r2SCAN+rVV10 gives layered hexagonal (held flat) Al0.67Sc0.33N with Ga on 16.7% of the cation sites (clamped to the wurtzite phase's (0001) plane at 0% biaxial strain, one quasi-random Al24Sc16Ga8N48 cell) (remark: not checked against measurements) an energy relative to the wurtzite film of 266.5 meV per formula unit.
DFT-LDA predicts that layered hexagonal (held flat) Al0.75Sc0.25N with B on 8.33% of the cation sites (clamped to the wurtzite phase's (0001) plane at +3% biaxial strain, one quasi-random Al32Sc12B4N48 cell) (remark: not checked against measurements) has an energy relative to the wurtzite film of 77.4 meV per formula unit.
r²SCAN gives planar layered-hexagonal GaN, constrained flat (on a wurtzite-phase (0001) template at +1% epitaxial strain) (remark: not checked against measurements) an energy relative to the wurtzite film of 530.5 meV per formula unit.
r²SCAN predicts that GaN with 8.33% cation-site B doping in the layered-hexagonal (h-BN-type) phase, layers held planar (Ga44B4N48 SQS supercell, one configuration, coherent with wurtzite (0001) at +3% biaxial strain) (remark: not checked against measurements) has an energy relative to the wurtzite film of 381.5 meV per formula unit.
DFT-LDA gives AlN with 33.3% cation-site Lu doping in the layered-hexagonal (h-BN-type) phase, layers held planar (Al32Lu16N48 SQS supercell, one configuration, coherent with wurtzite (0001) at +2% biaxial strain) (remark: not checked against measurements) an energy relative to the wurtzite film of 166.9 meV per formula unit.
DFT-LDA predicts that GaN with 16.7% cation-site La doping in the layered-hexagonal (h-BN-type) phase, layers held planar (Ga40La8N48 SQS supercell, one configuration, coherent with wurtzite (0001) at 0% biaxial strain) (remark: not checked against measurements) has an energy relative to the wurtzite film of 446.5 meV per formula unit.
r²SCAN gives ZnO with 50% cation-site Mg doping in the layered-hexagonal (h-BN-type) phase, layers held planar (Zn24Mg24O48 SQS supercell, one configuration, coherent with wurtzite (0001) at +1% biaxial strain) (remark: not checked against measurements) an energy relative to the wurtzite film of 123.1 meV per formula unit.
r²SCAN gives layered hexagonal (held flat) AlN with Mg on 25% of the cation sites and Ta on 12.5% of the cation sites (clamped to the wurtzite phase's (0001) plane at +1% biaxial strain, one quasi-random Al30Mg12Ta6N48 cell) (remark: not checked against measurements) an energy relative to the wurtzite film of 171.4 meV per formula unit.
GGA-PBEsol predicts that GaN with 33.3% cation-site Sc doping in the layered-hexagonal (h-BN-type) phase, layers held planar (Ga32Sc16N48 SQS supercell, one configuration, coherent with wurtzite (0001) at +1% biaxial strain) (remark: not checked against measurements) has an energy relative to the wurtzite film of 247.2 meV per formula unit.
r2SCAN+rVV10 gives Al0.75Sc0.25N with 8.33% cation-site Ga doping in the layered-hexagonal (h-BN-type) phase, layers held planar (Al32Sc12Ga4N48 SQS supercell, one configuration, coherent with wurtzite (0001) at +1% biaxial strain) (remark: not checked against measurements) an energy relative to the wurtzite film of 240.8 meV per formula unit.
HSE06 on r2SCAN+rVV10 geometries predicts that AlN with 25% cation-site Sc doping in the layered-hexagonal (h-BN-type) phase, layers held planar (Al36Sc12N48 SQS supercell, one configuration, coherent with wurtzite (0001) at -3% biaxial strain) (remark: not checked against measurements) has an energy relative to the wurtzite film of 523.6 meV per formula unit.
GGA-PBEsol gives layered hexagonal (held flat) ZnO with Mg on 16.7% of the cation sites (clamped to the wurtzite phase's (0001) plane at 0% biaxial strain, one quasi-random Zn40Mg8O48 cell) (remark: not checked against measurements) an energy relative to the wurtzite film of 221.4 meV per formula unit.
r²SCAN predicts that ZnO with 33.3% cation-site Mg doping in the layered-hexagonal (h-BN-type) phase, layers held planar (Zn32Mg16O48 SQS supercell, one configuration, coherent with wurtzite (0001) at +3% biaxial strain) (remark: not checked against measurements) has an energy relative to the wurtzite film of 62.8 meV per formula unit.
GGA-PBEsol predicts that layered hexagonal (held flat) GaN with La on 33.3% of the cation sites (clamped to the wurtzite phase's (0001) plane at +2% biaxial strain, one quasi-random Ga32La16N48 cell) (remark: not checked against measurements) has an energy relative to the wurtzite film of 277.0 meV per formula unit.
GGA-PBEsol gives Al0.67Sc0.33N with 16.7% cation-site La doping in the layered-hexagonal (h-BN-type) phase, layers held planar (Al24Sc16La8N48 SQS supercell, one configuration, coherent with wurtzite (0001) at +3% biaxial strain) (remark: not checked against measurements) an energy relative to the wurtzite film of 110.5 meV per formula unit.
DFT-LDA gives Al0.67Sc0.33N with 8.33% cation-site Ga doping in the layered-hexagonal (h-BN-type) phase, layers held planar (Al28Sc16Ga4N48 SQS supercell, one configuration, coherent with wurtzite (0001) at 0% biaxial strain) (remark: not checked against measurements) an energy relative to the wurtzite film of 198.8 meV per formula unit.
HSE06 on r2SCAN+rVV10 geometries gives layered hexagonal (held flat) ZnO (clamped to the wurtzite phase's (0001) plane at 0% biaxial strain) (remark: not checked against measurements) an energy relative to the wurtzite film of 286.3 meV per formula unit.
HSE06 on r2SCAN+rVV10 geometries predicts that GaN with 16.7% cation-site Y doping in the layered-hexagonal (h-BN-type) phase, layers held planar (Ga40Y8N48 SQS supercell, one configuration, coherent with wurtzite (0001) at +1% biaxial strain) (remark: not checked against measurements) has an energy relative to the wurtzite film of 404.7 meV per formula unit.
r2SCAN+rVV10 predicts that Al0.75Sc0.25N with 16.7% cation-site La doping in the layered-hexagonal (h-BN-type) phase, layers held planar (Al28Sc12La8N48 SQS supercell, one configuration, coherent with wurtzite (0001) at +1% biaxial strain) (remark: not checked against measurements) has an energy relative to the wurtzite film of 264.6 meV per formula unit.
GGA-PBEsol gives AlN with 33.3% cation-site Gd doping in the layered-hexagonal (h-BN-type) phase, layers held planar (Al32Gd16N48 SQS supercell, one configuration, coherent with wurtzite (0001) at +3% biaxial strain) (remark: not checked against measurements) an energy relative to the wurtzite film of 202.4 meV per formula unit.
r2SCAN+rVV10 predicts that AlN with 50% cation-site Sc doping in the layered-hexagonal (h-BN-type) phase, layers held planar (Al24Sc24N48 SQS supercell, one configuration, coherent with wurtzite (0001) at 0% biaxial strain) (remark: not checked against measurements) has an energy relative to the wurtzite film of 76.9 meV per formula unit.
GGA-PBEsol predicts that AlN with 16.7% cation-site Sc doping in the layered-hexagonal (h-BN-type) phase, layers held planar (Al40Sc8N48 SQS supercell, one configuration, coherent with wurtzite (0001) at +3% biaxial strain) (remark: not checked against measurements) has an energy relative to the wurtzite film of 101.2 meV per formula unit.
r2SCAN+rVV10 gives AlN with 8.33% cation-site In doping in the layered-hexagonal (h-BN-type) phase, layers held planar (Al44In4N48 SQS supercell, one configuration, coherent with wurtzite (0001) at 0% biaxial strain) (remark: not checked against measurements) an energy relative to the wurtzite film of 473.1 meV per formula unit.
DFT-LDA gives AlN with 8.33% cation-site La doping in the layered-hexagonal (h-BN-type) phase, layers held planar (Al44La4N48 SQS supercell, one configuration, coherent with wurtzite (0001) at +2% biaxial strain) (remark: not checked against measurements) an energy relative to the wurtzite film of 290.2 meV per formula unit.
GGA-PBEsol gives planar-constrained hexagonal h-AlN with 8.33% of the cations replaced by Mg and 8.33% by Ti (Al40Mg4Ti4N48 SQS supercell, one configuration, coherent with wurtzite (0001) at 0% biaxial strain) (remark: not checked against measurements) an energy relative to the wurtzite film of 283.0 meV per formula unit.
r²SCAN gives AlN with 8.33% cation-site Sc doping in the layered-hexagonal (h-BN-type) phase, layers held planar (Al44Sc4N48 SQS supercell, one configuration, coherent with wurtzite (0001) at +1% biaxial strain) (remark: not checked against measurements) an energy relative to the wurtzite film of 311.4 meV per formula unit.
r2SCAN+rVV10 gives AlN with 16.7% cation-site Gd doping in the layered-hexagonal (h-BN-type) phase, layers held planar (Al40Gd8N48 SQS supercell, one configuration, coherent with wurtzite (0001) at +2% biaxial strain) (remark: not checked against measurements) an energy relative to the wurtzite film of 311.1 meV per formula unit.
HSE06 on r2SCAN+rVV10 geometries gives layered hexagonal (held flat) AlN with Lu on 16.7% of the cation sites (clamped to the wurtzite phase's (0001) plane at +1% biaxial strain, one quasi-random Al40Lu8N48 cell) (remark: not checked against measurements) an energy relative to the wurtzite film of 320.3 meV per formula unit.
DFT-LDA gives layered hexagonal (held flat) AlN with Gd on 8.33% of the cation sites (clamped to the wurtzite phase's (0001) plane at -1% biaxial strain, one quasi-random Al44Gd4N48 cell) (remark: not checked against measurements) an energy relative to the wurtzite film of 472.1 meV per formula unit.
r²SCAN predicts that Al0.67Sc0.33N with 8.33% cation-site La doping in the layered-hexagonal (h-BN-type) phase, layers held planar (Al28Sc16La4N48 SQS supercell, one configuration, coherent with wurtzite (0001) at -2% biaxial strain) (remark: not checked against measurements) has an energy relative to the wurtzite film of 437.0 meV per formula unit.
GGA-PBEsol gives GaN with 16.7% cation-site B doping in the layered-hexagonal (h-BN-type) phase, layers held planar (Ga40B8N48 SQS supercell, one configuration, coherent with wurtzite (0001) at +2% biaxial strain) (remark: not checked against measurements) an energy relative to the wurtzite film of 377.3 meV per formula unit.
r²SCAN predicts that planar-constrained hexagonal h-AlN with 8.33% of the cations replaced by Ca and 8.33% by Si (Al40Ca4Si4N48 SQS supercell, one configuration, coherent with wurtzite (0001) at -3% biaxial strain) (remark: not checked against measurements) has an energy relative to the wurtzite film of 631.9 meV per formula unit.